Formula; Symmetry; System; Functional; DOS near EF (about ±0.2 eV) [states/eV per atom]
VB; I4_1/amd, No. 141; at 10 GPa; r2SCAN; 0.292